Crystal  System  Theory  Remark  r(Ni-O), bond formed, in the product geometry [Å]
α-cristobalite SiO2(101) with 4.9 single silanols per nm²  reaction O-Ni(iPr-amd)* + H2O + H2O → O-Ni(OH)* + HiPr-amd + H2O (co-reactant's ligand exchange; following O-H* + Ni(iPr-amd)2 → O-Ni(iPr-amd)* + HiPr-amd; the grafted Ni is bonded to one O and one OH of the surface; iPr-amd = N,N'-diisopropylacetamidinato), 1.63 nm² cell  r2SCAN+rVV10  the reference surface isn't in its lowest form; the reference surface relaxed to a lower form  1.79